DFT results

| crystal | space group | case | functional | result |
|---|---|---|---|---|
| monoclinic lithium barium orthophosphate | - | antimony replacing phosphorus, 1 out of 6 | DFT-PBEsol | unit cell dimension a 5.181 Å; unit-cell edge length b 8.948 Å; c-axis length 8.704 Å; mean distance between the dopant and its 4 nearest neighbours 1.871 Å; change in average atomic volume 3.673 % |
| InPd4Sr2As3 | C222 | cobalt replacing palladium (site 1 of 3), 1 out of 12 | DFT-r2SCAN | unit cell dimension a 6.144 Å; unit-cell edge length b 6.158 Å; c-axis length 10.79 Å; mean distance between the dopant and its 4 nearest neighbours 2.454 Å; change in average atomic volume -0.915 % |
| ZnHg2Cd3S6 | P3m1 | phosphorus replacing sulfur (next to 4 Cd), 1 out of 18 | DFT-r2SCAN | unit cell dimension a 4.090 Å; c-axis length 20.36 Å; mean distance between the dopant and its 4 nearest neighbours 2.493 Å; change in average atomic volume -0.133 % |
| ordered Mg0.5Hg0.5O | R-3m | bismuth replacing mercury, 1 out of 13 | DFT-r2SCAN | unit cell dimension a 3.210 Å; c-axis length 18.07 Å; mean distance between the dopant and its 2 nearest neighbours 2.096 Å; change in average atomic volume 1.017 % |
| Cu2AgMg | - | (100)-cut slab, film thickness ca. 10 Å, Miller indices {110} referred to the underlying tetragonal lattice | DFT-PBEsol | unit cell dimension a 3.848 Å; unit-cell edge length b 7.681 Å; mean distance to the closest neighbouring atom 2.627 Å; thickness d from the bottommost to the topmost atom 8.001 Å |
| Pt2FeTa | P4/mmm | zinc replacing iron, 1 out of 8 | DFT-PBEsol | unit cell dimension a 3.812 Å; c-axis length 3.940 Å; mean distance between the dopant and its 12 nearest neighbours 2.765 Å; change in average atomic volume 0.464 % |
| TaNO | C2/m | bismuth replacing tantalum (next to 4 N and 2 O), 1 out of 16 | DFT-HSE06 | unit cell dimension a 13.12 Å; unit-cell edge length b 3.846 Å; c-axis length 6.755 Å; mean distance between the dopant and its 6 nearest neighbours 2.179 Å; change in average atomic volume 1.203 % |
| V2Te | P4/nmm | - | r²SCAN+D3(BJ) | unit cell dimension a 3.213 Å; c-axis length 10.36 Å |
| PdPt6CaSr2B2 | C2/m | silver replacing platinum, 1 out of 18 | DFT-r2SCAN | unit cell dimension a 9.629 Å; unit-cell edge length b 5.557 Å; c-axis length 8.382 Å; mean distance between the dopant and its 2 nearest neighbours 2.397 Å; change in average atomic volume 0.689 % |
| ReSi5N8 | P1 | short dopant–dopant distance | DFT-HSE06 | unit cell dimension a 5.739 Å; unit-cell edge length b 7.874 Å; c-axis length 7.844 Å; closest separation of the Re atom pair 2.453 Å |
| Ni5ZnAl2 | Cmmm | - | DFT-r2SCAN | unit cell dimension a 6.675 Å; unit-cell edge length b 7.349 Å; c-axis length 3.674 Å |
| Sr2Bi2O2Se3 | C2/m | P substituting for Se (10-fold site), 1 in 9 | DFT-r2SCAN | unit cell dimension a 13.58 Å; unit-cell edge length b 4.073 Å; c-axis length 9.582 Å; mean distance between the dopant and its 10 nearest neighbours 3.178 Å; change in average atomic volume -1.282 % |